DFT results

orthorhombic ZrCl₄ in P2₁2₁2 / the RPA on two polymorphs (on r2SCAN's orbitals) / RPA energy relative to the other polymorph: 43 meV per atom
monoclinic ZrO₂ in P2₁/m / the RPA on two polymorphs (on r2SCAN's orbitals) / RPA energy relative to the other polymorph: 22 meV per atom